In5AlN6 (space group P31m), (10-10) surface, 5.2 Å film by PW91 -> ionization energy 5.0 eV
FePtNi (space group P3m1), (11-20)-oriented surface, 6.7 Å film by DFT (PBE) -> magnetic moment 1.3 μB per atom
Bi4SeTe5, neutral vacant Te site (site 1 of 3) in a sheet, 20-atom cell by HSE06+D3(BJ) (remark: doubtful) -> electron affinity 4.3 eV
CuBiO3 (space group R-3c) by DFT (PBE) -> density 7.778 g/cm³, mean distance to the nearest neighbour 1.965 Å, lattice constant a 5.580 Å, lattice constant c 15.22 Å, mean distance from Cu to its 3 nearest neighbours 1.896 Å
GeSiO4 (space group Cmmm) by PW91 -> theoretical band gap 2.7 eV
Sr2HfSnO6 (space group I4/m) by DFT (PBE) -> electron effective mass 0.37 electron masses
In3Ga3Se4Te2 (space group Cm) by PBE+D3(BJ) -> volume 29 Å³ per atom
Sc3AlN4 (space group Pm-3m) by PET-MAD-S 1.6 (machine-learned potential) -> volume 11 Å³ per atom
TiGeO4 (space group Cmmm), (010)-oriented surface, 12.9 Å film by HSE06 hybrid DFT -> theoretical band gap 2.9 eV
Zr4Ti2NbMoSi8 (space group Cm) by DFT (PBE) -> density 5.555 g/cm³, mean distance to the nearest neighbour 2.540 Å, lattice constant a 10.32 Å, lattice constant b 7.477 Å, lattice constant c 8.493 Å, β of the conventional cell 127.2 °
ScAlPAs (space group Pmn21), (100)-oriented surface, 6.1 Å film by DFT (PBEsol) -> mean distance to the nearest neighbour 2.413 Å, distance between the film's outermost nuclei 4.669 Å, shortest distance between two atoms 2.305 Å
β-CsCl, substitutional Se on the Cl site, 1 in 16 by WC -> net spin moment of the cell 1 μB, largest spin moment on one atom 0.877 μB
NaCrSe2 (space group R-3m), (11-20)-oriented surface, 7.6 Å film by DFT (PBE) -> electron affinity 4.1 eV
Ni2B (space group I4/mcm), substitutional Zn on the Ni site, 1 in 16 by r2SCAN meta-GGA -> density of states within about 0.4 eV of the Fermi level 0.556 states/eV per atom
Zn2SiO4 (space group Pbam), (010)-oriented surface, 9.4 Å film by PBE0 -> theoretical smallest direct gap 4.589 eV; vs lab value: bulk Zn2SiO4 (willemite, R-3): band gap = 5.4 eV
WMoTe3Se, 2D form by PW91 (remark: doubtful: it includes the strain energy of another functional's geometry) -> energy of mixing from WMoSe4 and WMoTe4 as such sheets 13.53 meV/atom
GaAl2N3 (space group P-3m1), (11-20)-oriented surface, 5.8 Å film by DFT (PBEsol) -> surface energy 2.7 J/m²
Fe2PtNi9 (space group P-3m1) by LAK -> theoretical band gap 0.0 eV
PdSeS (space group P21/c) by MACE-MPA-0 (machine-learned potential) (remark: doubtful: it relaxed to a cell whose proportions differ from the given one's by over 8%) -> volume 23 Å³ per atom
Ta2NbN3 (space group Pmc21), neutral B interstitial, 24-atom cell, from the pure elements by PET-MAD-S 1.6 (machine-learned potential) -> formation energy 3.3 eV
Ag2P2Te5S (space group C2) by DFT (PBE) -> mean distance from S to its nearest neighbour 2.133 Å, mean distance from Te to its nearest neighbour 2.577 Å
C40 CrSi2 by optB86b-vdW -> theoretical smallest direct gap 0.528 eV; vs lab value: smallest direct gap = 0.67 eV (optical absorption)
CoCuAl (space group F-43m), (110)-oriented surface, 5.9 Å film by DFT (PBEsol) (remark: doubtful) -> density of states within about 0.2 eV of the Fermi level 0.971 states/eV per atom, spin polarisation near the Fermi level -42.11 %, largest spin moment on one atom 1.488 μB
L10 NiFe, (110)-oriented surface, 5.3 Å film by DFT (PBEsol) -> magnetic moment 1.7 μB per atom
Hf3CN2 (space group P6322), substitutional Se on the N site (site 1 of 2), 25% Se by DFT-LDA -> density of states within about 0.4 eV of the Fermi level 0.244 states/eV per atom
CaCl2 (space group Fm-3m), neutral O interstitial, 24-atom cell, Cl-rich by r2SCAN meta-GGA -> formation energy 0.9 eV
TaN, (11-20)-cut slab, about 7 Å thick, with V for the outermost Ta by DFT (PBEsol) -> magnetic moment 0.3 μB per atom
alpha-MoSi2, (110)-oriented surface, 4.6 Å film by PET-OMat-S (machine-learned potential) -> surface energy 2.0 J/m²
YAlGe (space group Cmcm) by DFT (PBE) -> density of states within about 0.2 eV of the Fermi level 0.276 states/eV per atom
Hf4AgCu (space group C2/m), (100) surface, 5.7 Å film by DFT-LDA -> density of states within about 0.2 eV of the Fermi level 2.302 states/eV per atom
Zn3CdTe4 (space group P-43m) by DFT (PBEsol) -> volume 29 Å³ per atom
ε-FeSi (space group P213), Mn substituting for Fe, 12.5% Mn by r2SCAN meta-GGA (remark: doubtful: the cells may be in different spin or electronic states, so their differences needn't come from the stated change) -> lattice constant a 4.455 Å, mean distance from the doped site to its 13 nearest neighbours 2.559 Å, change in volume per atom 3.466 %